Calculated properties

r²SCAN run on 4H-carborundum, C-site Be, 4H phase, k site of the C sublattice, net charge +4, off-center relaxation of Be to a vacancy–interstitial-type geometry finished: 6th shortest Be···Si contact distance among Si atoms adjacent to Be or to its initial position = 2.40 Å, stretching constant k(Be–Si) for the 6th nearest Si among atoms neighboring Be or its starting site = 2.6 eV/Å², 7th shortest Be···Si contact distance among Si atoms adjacent to Be or to its initial position = 4.00 Å, stretching constant k(Be–Si) for the 7th nearest Si among atoms neighboring Be or its starting site = 1.1 eV/Å²
HSE06 run on diamond cubic Si (space group Fd-3m), Be on Si's site, charge -2 finished: nearest-neighbor Be–Si distance (4 Si atoms) = 2.20 Å, k_stretch(Be–Si) for the 4 nearest Si atoms = 5.9 eV/Å²